Calculated properties

crystal, symmetry, system, theory, remark, result
Ni2Al3Si, P-3m1, -, r²SCAN, -, magnetic moment 0.00 Bohr magnetons per atom
Cs3HfIBr6, P4/mbm, -, r2SCAN+rVV10, -, calculated density 4.55 g/cm3; E_hull (compound itself excluded from the hull) 34 meV/atom; cohesive energy per atom 3.63 eV/atom
Na3Zn4InF12, R3, -, r2SCAN+rVV10, -, mean atomic volume 12.1 A^3/atom
Be8Sn5Se10Cl16, P-1, -, r²SCAN, -, ε_elec from r2SCAN 3.96
GaSiS3, P1, -, r2SCANh, -, calculated direct gap E_g^dir 3.85 eV; calculated density 2.82 g/cm3; E_hull (compound itself excluded from the hull) 88 meV/atom
Hf2Nb5C5, P-1, neutral vacancy on the C sublattice, r²SCAN, -, M_tot(with vacancy) − M_tot(pristine) 0.00 Bohr magnetons
SrNbON, P63mc, -, r²SCAN, -, mean atomic volume 13.0 A^3/atom
W2AlGeB2, Amm2, (0 0 1) face, PBEsol, -, specific surface energy 0.91 J m-2
La3Bi5O8I4Cl4, P4mm, -, a fit to the RPA's screening (on r2SCAN's bands), -, screening wavenumber 1.27 Å⁻¹
CaAg3Nb11O30, R3, -, r²SCAN, -, formation enthalpy -2.66 eV/atom
Ga7TcSi8O28, P1, -, PBE0, the magnetic order is undecided, largest site-resolved magnetic moment 2.19 Bohr magnetons; magnetic polarization J 0.09 T
CuNb2F14, C2, -, r2SCAN+rVV10, the magnetic order is undecided, magnetic moment 0.06 Bohr magnetons per atom
PbSnNb2S4, P3m1, -, r²SCAN, -, formation enthalpy -0.93 eV/atom
ordered GaTe0.25S0.75, P63/mmc, -, HSE06, -, calculated direct gap E_g^dir 2.58 eV; calculated band-gap energy (incl. SOC) 2.53 eV; calculated density 3.86 g/cm3; E_hull (compound itself excluded from the hull) 26 meV/atom
Zr24GeO47, P1, neutral vacancy on the O sublattice, r²SCAN, -, M_tot(with vacancy) − M_tot(pristine) 0.00 Bohr magnetons
Co6Sn2N, Fm-3m, -, r²SCAN, -, G 86 GPa; elastic modulus (E) 223 GPa
NaTi5O10, P2/m, -, r²SCAN, -, B_0 138 GPa
Rb3Zr2I7, Pmma, -, r2SCAN+rVV10, -, mean atomic volume 39.3 A^3/atom
AgCuP2N4, I-4, -, HSE06+D3, -, magnetic moment 0.00 Bohr magnetons per atom
Ca4GeTe2, I-42d, neutral Te vacancy, r2SCAN+rVV10, -, M_tot(with vacancy) − M_tot(pristine) 0.00 Bohr magnetons
Zr2NiSi4SbTe, I4mm, -, r²SCAN, -, calculated density 6.15 g/cm3; E_hull (compound itself excluded from the hull) 31 meV/atom; cohesive energy per atom 5.01 eV/atom; density of states at the Fermi level 0.16 per eV per atom
Mo2GeB2, Pmmn, (001) surface, r²SCAN, -, specific surface energy 0.25 J m-2
L12 NbRu3, Pm-3m, -, r²SCAN, -, B_0 288 GPa
Cu6MnHfSb6F42, R-3, -, r²SCAN, -, B_0 9 GPa
SrMnO3, Pm-3m, "ion: H, by: interstitial, directions: 3", a learned potential (on structures that it relaxed and DFT didn't), -, energy barrier for interstitial hydrogen migration in three dimensions from a machine-learned interatomic potential 0.39 eV
MgCoGa, P4/nmm, (0 0 1) face, r²SCAN, -, workfunction 3.23 eV
Zn4Al6S13, I-43m, -, r²SCAN, -, B_0 60 GPa
Au6Sn5, C2/c, -, r²SCAN, -, mean atomic volume 22.7 A^3/atom
ScHf2N3, P-3m1, -, r²SCAN, -, calculated density 10.68 g/cm3; E_hull (compound itself excluded from the hull) 11 meV/atom; cohesive energy per atom 7.22 eV/atom; density of states at the Fermi level 0.24 per eV per atom
RaAgAuGeS4, P21212, -, r²SCAN, -, calculated density 5.99 g/cm3; E_hull (compound itself excluded from the hull) -12 meV/atom; cohesive energy per atom 3.81 eV/atom
K2Sc6Se6S3, P-31m, (2-1-12) surface, r²SCAN, -, workfunction 3.45 eV
La3AgSb2Te2, I212121, neutral vacancy on the Ag sublattice, r2SCAN+rVV10, -, M_tot(with vacancy) − M_tot(pristine) 0.00 Bohr magnetons